TiW5PtAl (space group Pmm2) by WC → DOS within ~0.4 eV of EF 0.882 states/eV per atom
YScIr (space group Pnma) by PBEsol → atomic volume 21.2 Å^3/atom
Nb3ReSe8 (space group Cm) by HSE06+D3(BJ) → calculated energy gap 0.00 eV
NbMo2S2Se4 (space group Cm), sheet, number of layers: 1 by HSE12s → DOS within ~0.2 eV of EF 0.394 states/eV per atom
In6PAs2Sb3 (space group Cm), neutral As_i, 24 atoms per supercell, pure elements as reference by r2SCAN → E_form 2.20 eV
TiSn4S5Se5, neutral Se vacancy (site 1 of 5) in a sheet, 30-atom cell by r2SCAN → electron affinity 5.26 eV
CaScB4 (space group P6/mmm) by PBEsol → atomic volume 10.8 Å^3/atom
zinc blende ZnPo (110), 6.7 Å thick by HSE06 → calculated minimum direct band gap 1.699 eV
CaPtPdGa2 (space group I-4m2) by r2SCAN → lattice constant a 4.188 angstrom, lattice parameter c 10.61 angstrom
BaSrZnP2 (100) (space group Cmc2_1), 8.5 Å thick by LDA → IP 3.01 eV
Li2CrO2F (space group P-3m1), Hg substituting for Li, 1 in 8 by rev-vdW-DF2 (remark: not the ground state; doubtful: the moment doesn't fit the electron count, so bands are partly filled on this k-mesh) → total spin magnetic moment of the cell 12.18 Bohr magnetons, maximum local spin moment 2.854 Bohr magnetons
RbBrCl2 (space group P6_3/mmc), neutral Kr_i, 32-atom supercell by HSE06 → calculated width of the largest electronic gap close to EF 3.659 eV, calculated gap between the highest occupied and lowest unoccupied levels 3.659 eV
SrCaPtAu (110) (space group F-43m), 10.2 Å thick by r2SCAN → ⟨dNN⟩ 2.960 angstrom, slab thickness between the outermost nuclei 8.655 angstrom, separation of the closest pair of atoms 2.894 angstrom
Zr3Te2 (space group I4/mmm), neutral Zr vacancy (13-fold site), 25-atom cell by mBEEF → DOS within ~0.4 eV of EF 0.720 states/eV per atom
Ca2Au8Sn (space group P-1) by r2SCAN → DOS within ~0.4 eV of EF 0.322 states/eV per atom
La6PSb5 (space group C2/m), (010) surface, 20.3 Å film by PBEsol → calculated energy gap 0.00 eV
NbCoCuIn (space group F-43m) by r2SCAN → ΔEf 0.00 eV atom⁻¹
Ba2Bi2O7 (space group Imma), Rb_Ba (site 2 of 2), 1 in every 8 substituted by r2SCAN → substitution energy E_sub 5.00 eV
TiZnIn2 (space group P4/mmm) by PBEsol → DOS within ~0.4 eV of EF 0.411 states/eV per atom
MoIr3 (space group P63/mmc), Ni substituting for Ir, 1 in 18 by PBEsol → DOS within ~0.4 eV of EF 0.661 states/eV per atom
ordered Mg0.375Zn0.625S (space group P3m1), neutral S_i, 48 atoms per supercell, pure elements as reference by HSE06 (remark: doubtful: it includes the strain energy of another functional's geometry) → E_form 1.88 eV
RbNaAgSb (space group P21/m), neutral Rb interstitial, 32-atom cell by r2SCAN → maximum host-atom displacement 3.874 angstrom
Y3Cu4Ge4 (space group Immm) by r2SCAN → atomic volume 17.5 Å^3/atom
Sc2IrPtIn4 (space group Amm2), neutral Va_Sc (next to 2 Pt), 24-atom supercell by r2SCAN → maximum host-atom displacement 0.271 angstrom
YFeAl4 (space group Pmma), Ti_Y, 1 in every 4 substituted by SCAN+rVV10 → substitution energy E_sub 1.38 eV
In6Ga2PtO8 (space group Fm-3m), Hg_In, 1 in every 12 substituted by r²SCAN+rVV10 (remark: doubtful: it includes the strain energy of another functional's geometry) → substitution energy E_sub 3.14 eV
rubidium hydrosulfide (11-20) (space group R3m), 12.9 Å thick by MVS → electron affinity 0.89 eV
magnesium selenide (space group Cm) by HSE06 → orientationally averaged effective hole mass (harmonic average) 0.577 mₑ
V2NiSi2 (001) (space group C2/m), 15.2 Å thick by HSE06 → calculated energy gap 0.00 eV
Na2Cu2ZrS4 (space group C2/m), (001) surface, 13.0 Å film by vdW-DF-cx → electron affinity 2.75 eV
ordered KTa0.75Nb0.25O3 (space group Im-3m), Zr_Ta, 1 in every 6 substituted by HSE06 → calculated width of the largest electronic gap close to EF 3.076 eV, calculated gap between the highest occupied and lowest unoccupied levels 0.000 eV, maximum local spin moment 0.072 Bohr magnetons
Sc3SiSe2 (space group Immm), (010) surface, 10.8 Å film by PET-OMat-S (machine-learned potential) → specific surface energy 0.53 J/m²